Computed values

Within HSE06 + SOC, InAs0.8125P0.1875/GaSb on GaSb(001) is found to have an electron barrier from the first layer into the second of 0.789 eV, a hole barrier from the first layer into the second of -0.593 eV, a calculated first layer's gap of 0.393 eV and a calculated second layer's gap of 0.589 eV.
Within r2SCAN+rVV10 with HSE06 band edges, SrTiO$_{3}$(110) (Pm$\bar{3}$m) on top of AlGaAs$_{2}$(100) (P$\bar{4}$m2) [zincblende (110)] is found to have a valence offset (film less substrate) of -3.21 eV and a conduction offset (film less substrate) of -1.62 eV.
I41/amd Sn(101) on Fm-3m MgO(100) was studied in r2SCAN+rVV10 (remark: this method failed a lab check: work of separation), where its work of separation equals 0.412 J/m².
Within HSE06 + SOC, the Al$_{x}$Ga$_{1-x}$N (x = 0.6875)/AlN heterojunction, strained to Al$_{0.54}$Ga$_{0.46}$N (10$\bar{1}$0) is found to have an electron barrier from the first layer into the second of 0.467 eV, a calculated first layer's gap of 4.67 eV and a calculated second layer's gap of 5.49 eV.
Within r2SCAN+rVV10 with HSE06 band edges, SnO(001) (P4/nmm) on top of Si(110) (Fd$\bar{3}$m), fit 3 is found to have a valence offset (film less substrate) of 0.278 eV and a conduction offset (film less substrate) of -0.595 eV.
a Pt(100) (Fm$\bar{3}$m)/TiSb$_{2}$(101) (I4/mcm) stack, fit 3 was studied in r2SCAN+rVV10, where its work of separation equals 3.79 J/m², its shortest distance across equals 2.49 Å and its contact potential equals 1.51 eV.
Within r2SCAN+rVV10, R-3m RbNdS2(10-14) on R-3m RbYS2(10-14) is found to have a work of separation of 1.01 J/m², a shortest distance across of 2.79 Å and an interface dipole of -0.0976 eV.
In$_{3}$Hf$_{4}$O$_{12}$ [R3, no. 146] was studied in r2SCAN, where its volume equals 12.3 Å³/atom.
Within r2SCAN+rVV10, a CdAs$_{2}$(100) (I4$_{1}$22)/GaAs(111)B (F$\bar{4}$3m) stack is found to have a work of separation of 1.13 J/m², a shortest distance across of 2.45 Å and an interface dipole of -0.134 eV.
HfSe2 on MoSeTe was studied in r2SCAN+rVV10 (remark: unreliable, as it has next to no gap), where its binding energy equals 15.7 meV/Å², its spacing equals 3.68 Å and its interface dipole equals 0.134 eV.
a BeF$_{2}$(01$\bar{1}$1) (P3$_{1}$21)/SnO$_{2}$(100) (P4$_{2}$/mnm) stack, fit 2 was studied in r2SCAN+rVV10, where its work of separation equals 1.34 J/m², its shortest distance across equals 1.60 Å and its interface dipole equals 2.56 eV.
the La$_{3}$Pt–ZrO$_{2}$ interface was studied in r2SCAN (remark: a learned potential made the glass; this method failed a lab check: effective work function on HfO₂), where its effective work function equals 3.54 eV.
Within r2SCAN+rVV10, a SnF$_{4}$(001) (I4/mmm)/MoSe$_{2}$(0001) (P6$_{3}$/mmc) stack, fit 2 is found to have a work of separation of 0.231 J/m², a shortest distance across of 3.06 Å and an interface dipole of 1.83 eV.
I41/a SrMoO4(112) on Pbca ZnAs(100) was studied in r2SCAN+rVV10, where its work of separation equals 0.511 J/m², its shortest distance across equals 2.09 Å and its interface dipole equals -1.12 eV.
Sr$_{2}$Ta$_{2}$O$_{7}$(010) (Cmcm) on top of RbYS$_{2}$(10$\bar{1}$4) (R$\bar{3}$m) was studied in r2SCAN+rVV10 with HSE06 band edges, where its valence offset (film less substrate) equals -2.72 eV and its conduction offset (film less substrate) equals -1.59 eV.
Within r2SCAN, BiGaGe6O16 [Pmmn] is found to have a density of 6.78 g/cm³, an energy above competing phases of 52 meV/atom and a cohesive energy of 4.75 eV/atom.
Within r2SCAN+rVV10, Fm-3m Pt(111) on Fm-3m LuN(100) is found to have a shortest distance across of 2.18 Å and an interface dipole of 2.59 eV.
Within r2SCAN+rVV10 with HSE06 band edges, BeO(10$\bar{1}$0) (P6$_{3}$mc) on top of Ge$_{2}$ON$_{2}$(010) (Cmc2$_{1}$) is found to have a valence offset (film less substrate) of -1.45 eV and a conduction offset (film less substrate) of 3.69 eV.
Within r2SCAN+rVV10 with HSE06 band edges, C2/c NdNbO4(010) on C2/c YNbO4(010) (remark: 4f levels left out) is found to have a valence offset (film less substrate) of 0.156 eV and a conduction offset (film less substrate) of 0.157 eV.
Within r2SCAN, the GaP(110)/ZrSi$_{2}$ interface is found to have an interface energy of 0.557 J/m².
Within r2SCAN, PbHfO$_{4}$ [P2/c, no. 13] is found to have a shear modulus of 67 GPa and a Young's modulus of 176 GPa.
a Li$_{3}$Sb(100) (Fm$\bar{3}$m)/NaI(100) (Fm$\bar{3}$m) stack was studied in r2SCAN+rVV10, where its work of separation equals 0.508 J/m², its shortest distance across equals 2.97 Å and its interface dipole equals 0.233 eV.
Within r2SCAN+rVV10, a C(100) (Fd$\bar{3}$m)/ZnSiN$_{2}$(010) (Pna2$_{1}$) stack is found to have a work of separation of 4.39 J/m², a shortest distance across of 1.52 Å and an interface dipole of 1.64 eV.
an Ag(110) (Fm$\bar{3}$m)/Ga$_{2}$O$_{3}$(100) (C2/m) stack was studied in r2SCAN+rVV10 with HSE06 band edges (remark: this method failed a lab check: a barrier's change between two metals on one substrate), where its electron barrier equals 0.234 eV and its hole barrier equals 3.93 eV.
Within a dielectric-dependent hybrid + SOC, the β-Al$_{0.5}$In$_{0.25}$Ga$_{1.25}$O$_{3}$/β-Al$_{1.5}$In$_{0.25}$Ga$_{0.25}$O$_{3}$ heterojunction, strained to β-Al$_{1.5}$In$_{0.25}$Ga$_{0.25}$O$_{3}$ (010) (remark: this method failed a lab check: barrier for holes) is found to have a hole barrier from the first layer into the second of 0.338 eV.
Within r2SCAN+rVV10 with HSE06 band edges, Pbca PdS2(001) on Ibam Na3AgO2(001) is found to have a valence offset (film less substrate) of -0.340 eV and a conduction offset (film less substrate) of -1.73 eV.
Within r2SCAN+rVV10, a Cu(111) (Fm$\bar{3}$m)/Li$_{3}$Sb(111) (Fm$\bar{3}$m) stack is found to have a shortest distance across of 2.32 Å and an interface dipole of 2.34 eV.
Within r2SCAN+rVV10 with HSE06 band edges, AlGaN$_{2}$(010) (Pmc2$_{1}$) [wurtzite (10-10)] on top of InGaN$_{2}$(100) (Pmc2$_{1}$) [wurtzite (11-20)], fit 2 is found to have a valence offset (film less substrate) of -0.791 eV and a conduction offset (film less substrate) of 2.00 eV.
a TiSb$_{2}$(110) (I4/mcm)/AlN(11$\bar{2}$0) (P6$_{3}$mc) stack was studied in r2SCAN+rVV10 (remark: this method failed a lab check: work of separation), where its work of separation equals 1.20 J/m².
In experiments on the (100) surface of HfC (Fm-3m), the work function is 3.26 eV (single crystal, (100) face, cold field emission tip, from FN slope and energy distribution, field emission FN plot). Within r2SCAN+rVV10, a (100) slab of rock salt HfC is found to have a work function of 4.23 eV.
Within PBEsol, TaRu4Al3 [Im-3m] (compare: mixture) is found to have a volume in PBEsol of 13.78 Å³ per atom and a formation energy in PBEsol of -0.658 eV per atom.
F-43m BP(110) on Fd-3m La2Zr2O7(110) was studied in r2SCAN+rVV10 with HSE06 band edges, where its valence offset (film less substrate) equals 2.43 eV and its conduction offset (film less substrate) equals -1.17 eV.